DFT results

compound & system & theory & remark & result \\
\hline
gaseous TiF4(OMe2) & name: (dimethyl ether)tetrafluorotitanium & ωB97M-V//ωB97X-D3(BJ) & not checked against measurements & vertical ionization potential 11.47 eV; adiabatic ionisation energy (cation relaxes to weakly associated fragments) 10.16 eV; vertical EA 0.37 eV; adiabatic electron affinity E_ea 1.37 eV; vertical detachment energy (VDE) of the anion 2.33 eV \\
gaseous CH2(SiCl3)2 & name: bis(trichlorosilyl)methane & PBE0-D3(BJ)//ωB97X-D3(BJ) & - & vertical ionization potential 10.85 eV; adiabatic IE 10.37 eV \\